DFT results

## a-TiO2 with a surface OH coverage of 4.1 per nm², reaction Ru(acac)3 → Ru(acac)2* + acac* (Ru(acac)3 = tris(acetylacetonato)ruthenium), 1.46 nm² cell
r2SCAN+rVV10 results
remark: one patch of a glass that a learned potential made
d(Ru–O) of the new bond in the product: 2.09 Å
d(O–Ti) of the new bond in the product: 2.00 Å

## a-Al2O3 with a surface OH coverage of 7.2 per nm², reaction O-H* + Ru(EtCp)(dmpd) → O-Ru(dmpd)* + EtCpH (Ru(EtCp)(dmpd) = (2,4-dimethylpentadienyl)(ethylcyclopentadienyl)ruthenium), 1.11 nm² cell
r2SCAN+rVV10 results
remark: one patch of a glass that a learned potential made; the slab has a lower form
d(Ru–O) of the new bond in the product: 1.86 Å

## a-Ta2O5 with a surface OH coverage of 4.7 per nm², reaction Ru(PhEt)(Et-chd) → Ru(PhEt)* + Et-chd (Ru(PhEt)(Et-chd) = (1-ethyl-1,4-cyclohexadiene)(ethylbenzene)ruthenium), 1.27 nm² cell
r2SCAN+rVV10 results
remark: one patch of a glass that a learned potential made; the slab has a lower form
d(Ru–O) of the new bond in the product: 2.22 Å

## hydroxylated monoclinic ZrO2(-111), with 4.5 bridging OH per nm², reaction Ru(chd)(CO)3 → Ru(chd)(CO)2* + CO (Ru(chd)(CO)3 = tricarbonyl(1,3-cyclohexadiene)ruthenium), 1.33 nm² cell
r2SCAN+rVV10 results
d(Ru–O) of the new bond in the product: 2.25 Å

## Cu2O(100) with 5.6 bridging OH per nm² (a model of copper's native oxide), reaction O-H* + Ru(EtCp)(dmpd) → O-Ru(dmpd)* + EtCpH (Ru(EtCp)(dmpd) = (2,4-dimethylpentadienyl)(ethylcyclopentadienyl)ruthenium), 1.43 nm² cell
r2SCAN+rVV10 results
d(Ru–O) of the new bond in the product: 1.92 Å

## noncrystalline SiO2 with a surface Si-CH3 concentration of 4.1 per nm², reaction RuO4 → RuO4 (which only trades O with the surface, and is left with no bond to it), 1.45 nm² cell
r2SCAN+rVV10 results
remark: a product has no bond to the surface, and might desorb; may include the release of crowding strain; one patch of a glass that a learned potential made; other bonds change too; the slab may have a lower form
d(Ru–O) of the new bond in the product: 1.68 Å
d(O–Si) of the new bond in the product: 1.62 Å

## amorphous Si2N2O surface model with NH2, OH and NH groups at respective areal densities of 1.7, 3.4 and 3.4 nm⁻², reaction Ru(tmm)(CO)3 → Ru(tmm)(CO)2* + CO (Ru(tmm)(CO)3 = tricarbonyl(trimethylenemethane)ruthenium), 1.18 nm² cell
r2SCAN+rVV10 results
remark: its edge-sharing tetrahedra may be unusually reactive; one patch of a glass that a learned potential made; the slab has a lower form
d(Ru–O) of the new bond in the product: 2.25 Å

## disordered RuO2 layer on Ru(0001), with 3.8 OH per nm² (a model of ruthenium's native oxide), reaction OH* + Hacac → acac* + H2O (Hacac = acetylacetone (enol)), 1.57 nm² cell
r2SCAN+rVV10 results
remark: one patch of a glass that a learned potential made
d(Ru–O) of the new bond in the product: 2.14 Å